Computed values

Q: What does GGA-PBEsol give for the (110) Fe₂CoNi₂ surface (I4mm) (d_slab = 6.9 Å)?
A: The surface formation energy is 2.75 J/m².

Q: What does GGA-PBEsol give for the (112̄0) B₄N₃P surface (P3m1) (d_slab = 5.4 Å)?
A: The surface formation energy is -0.16 J/m².

Q: What does MACE-MPA-0 (machine-learned potential) give for the (112̄0) CuGaS₂ surface (P3m1) (d_slab = 3.8 Å)?
A: The surface formation energy is 0.23 J/m².

Task: estimate the GGA-PBE result for the (101̄0) 211 MAX phase V₂AlC surface (d_slab = 7.6 Å).
Answer: surface formation energy 3.06 J/m²

Task: estimate the GGA-PBE result for the (100) CoNiGeSi surface (P2₁) (d_slab = 4.6 Å).
Answer: surface formation energy 1.10 J/m²

Task: estimate the DFT-LDA result for the (112̄0) PbSnSTe surface (R3m) (d_slab = 4.3 Å).
Answer: surface formation energy 0.30 J/m²

Q: What does EAM (force field) give for the (101̄1) NiCu₄ surface (R3̄m) (d_slab = 4.3 Å)?
A: The surface formation energy is 2.40 J/m².

Q: What does rigid-ion Morse (force field) give for the (001) surface of rutile SnO2 (P42/mnm) (9.7 Å film)?
A: The surface formation energy is 2.50 J/m².

Task: estimate the GGA-PBE result for the (001) surface of NiB (Cmcm) (7.4 Å film) (remark: doubtful: it includes the strain energy of another functional's geometry).
Answer: surface formation energy 2.52 J/m²

Q: What does EAM (force field) give for the (110) Nb surface (Im3̄m) (d_slab = 18.7 Å)?
A: The surface formation energy is 2.04 J/m².
Measurements on Nb (Im-3m) find a mean surface energy of 2.1 J/m² (high temperature, near melting point).

Task: estimate the DFT-LDA result for the (110) LiGaSe₂ surface (I4̄2d) (d_slab = 10.4 Å) (remark: doubtful: it includes the strain energy of another functional's geometry).
Answer: surface formation energy 0.53 J/m²

Q: What does GGA-PBE give for the (010) Cs₂ZrPAs surface (Immm) (d_slab = 10.7 Å)?
A: The surface formation energy is 0.23 J/m².

Q: What does GGA-PBE give for the (112̄0) LiBaBi surface (P6̄m2) (d_slab = 12.1 Å) (remark: doubtful: it includes the strain energy of another functional's geometry)?
A: The surface formation energy is 0.61 J/m².

Task: estimate the SevenNet-0 (machine-learned potential) result for the (110) chalcopyrite CuInSe₂ surface (d_slab = 8.2 Å).
Answer: surface formation energy 0.29 J/m²

Q: What does rev-vdW-DF2 give for the (100) surface of LiSbTe2 (P-421m) (7.3 Å film) (remark: doubtful: it includes the strain energy of another functional's geometry)?
A: The surface formation energy is 0.36 J/m².

Task: estimate the r²SCAN result for the (11-20) surface of CaFCl (P63/mmc) (5.9 Å film).
Answer: surface formation energy 0.67 J/m²